Calculated properties

| Compound | Case | Functional | Remark | Result |
|---|---|---|---|---|
| amorphous SiO2 with 4.1 OH per 100 Å² of surface | WF6 adsorbed on a full inhibitor layer of acetic acid (bound by AcOH + OH* → C2H3O2* + H2O; 3.4 per nm²), 1.45 nm² surface unit cell | transition-state theory on ωB97M-V//r2SCAN+rVV10 | not checked against measurements; one patch of a glass that a learned potential made; the slab has a lower form; with estimated vibrations | log10 of the rate coefficient for molecular desorption in s⁻¹ at 250 °C 12.7 |
| clean W(110) surface | Mo(CO)6 adsorbed on a full inhibitor layer of benzenethiol (bound by PhSH → C6H5* + S* + ½ H2; 2.0 per nm²), less one molecule per cell,, 1.48 nm² surface unit cell | transition-state theory on optB88-vdW//r2SCAN+rVV10 | not checked against measurements; with estimated vibrations | log10 of the rate coefficient for molecular desorption in s⁻¹ at 150 °C 11.2; log10 of the rate coefficient for molecular desorption in s⁻¹ at 250 °C 12.9 |